Calculations on gold diffusing by the vacancy mechanism in Mo2N (#141) (substituting for Mo, as a complex with a vacant Mo site) with DFT (r2SCAN) (remark: not checked against measurements; the host's order may not be its lowest; the perfect host can distort, which makes this less sure; activation energies built on it missed their lab check) yield a migration barrier in all three dimensions of 3.20 eV and a highest transition-state energy among the impurity hops, referenced to the ground-state impurity–vacancy complex of 2.59 eV.
With DFT (PBEsol), we obtain for diffusion of the Cu vacancy along the coincidence interface of Al-terminated θ-CuAl2(001) with TiN(001) (coincidence-site match of 1:4 surface cells, θ = 0°, TiN strain 0.3%, 0.3%) (remark: the same calculation in r2SCAN missed its lab check; an idealized interface) a migration barrier E_m, [010] direction of 1.27 eV, a migration barrier E_m, [-100] direction of 1.27 eV, a lowest-direction migration energy relative to bulk of 0.49 eV and a migration barrier in the easiest direction minus the bulk's, plus the segregation energy of 0.56 eV.